First-principles data

Q: What does B3LYP-D4/C-PCM give for the first transition state in the aqueous cleavage of the Si-O bond of Si(OH)3-OH by F⁻ with NH4⁺ (3 further explicit waters, etchant at 1 mol/L, its parts already together, associative path; at this point: Si-F forms)?
A: The r(Si–O_leaving) is 1.660 Å, the abs(ν_imag) is 167 cm⁻¹, the d(Si–F) of the forming bond is 2.316 Å and the bond angle between the attacking and departing groups is 79 degrees.

Q: What does harmonic transition-state theory on rev-vdW-DF2 give for the reaction chain-C6* → CCCC* + C2* on Al/Sc-terminated Al3Sc(111) (chain-C6: a chain of bare carbon atoms) (remark: this method missed its lab check on barriers; the surface itself rearranges)?
A: The log₁₀(k_−1/s⁻¹), reverse step, per site with θ = 1 for each reacting adsorbate, T = 300 °C is 1.9.

Q: What does rev-vdW-DF2 give for SiH3OC(CH3)(CHC(CH3)(O)) adsorbed on Si-terminated CoSi2(111) (remark: this method missed its lab check on binding energies; a lower, chelated state may have been missed)?
A: The adsorption free energy in the harmonic approximation at 200 °C and 10 Pa is 0.31 eV, the adsorption free energy in the harmonic approximation at 300 °C and 10 Pa is 0.61 eV and the adsorption free energy in the harmonic approximation at 400 °C and 10 Pa is 0.91 eV.

Task: estimate the PBEsol (partly with r2SCAN force constants) + T-matrix and Boltzmann transport result for a vacancy on Si's site in 4H-SiC [P63mc] (4H polytype, quasi-cubic (k) Si site, charge +2, no free-carrier scattering, 1e20 defects/cm³, averaged over directions) (remark: the same calculation in r2SCAN missed its lab check on dopants that give free carriers; the defect's scattering is probably a little low; the change in the bonds probably reaches beyond the atoms calculated; rough, as its electronic state depends on the k-points; a lower structure may have been missed; this charge state may not be the stable one; sensitive to a small gap between the defect's levels).
Answer: phonon thermal conductivity at room temperature with mean free paths limited to 20 nm by boundary scattering 20.1 W/mK, phonon thermal conductivity at room temperature with mean free paths limited to 100 nm by boundary scattering 36.5 W/mK and phonon thermal conductivity at room temperature with mean free paths limited to 1000 nm by boundary scattering 61.0 W/mK